3R-WS2 [R3m] | hybrid DFT (HSE06) | computed bandgap 1.6 eV; vs experiment: optical gap 2.07 eV (3R)
Zr4Co7Sn4 [I-42m] | DFT (r2SCAN) | shear modulus μ 79 GPa | Young's modulus E 201 GPa
Sc5O2 [C2/c] | DFT (r2SCAN) | net spin moment 0.0 μB/atom
V2In2N [R-3m], treated as non-magnetic | DFT (r2SCAN) | density 7.30 g/cm3 | cohesive energy per atom 4.32 eV per atom | D(EF) 0.616 per eV per atom
GeSiO4 [P3121] | derived from the study of a defect (r2SCAN, against HSE06's band edges), and from the study of self-trapping (r2SCAN, with the carrier's self-interaction removed) | hole-to-proton replacement energy -1.45 eV
Ga2AlIrO6 [P21/m] | hybrid DFT (HSE06) | atomic volume 11 A^3/atom
Ti9O2N8(001) [P-1] | DFT (r2SCAN) | work function Φ 3.2 eV
BeSiAs2 [Pmc21], point defect H_i | r2SCAN+rVV10, against HSE06's band edges | donor ionization energy 0.65 eV | acceptor energy level EA measured from the top of the valence band 0.56 eV | deepest defect energy level (above the VBM or below the CBM, whichever is closer) 0.56 eV | E_f(H_i⁺, EF = E_VBM) 1.54 eV
Ge3W2MoO12 [C2/m] | r2SCAN+rVV10 | shear modulus μ 135 GPa | Young's modulus E 348 GPa
CeTbSe3 [Fddd] | DFT (r2SCAN) (remark: 4f moments left out; the magnetic order is undecided) | net spin moment 0.0 μB/atom
TbNiIrAs2 [P4/nmm] | DFT (r2SCAN) | atomic volume 17 A^3/atom
Pb2La2O7 [Fd-3m] | hybrid DFT (HSE06) | computed minimum direct energy gap 2.19 eV | computed band-gap energy (incl. SOC) 2.15 eV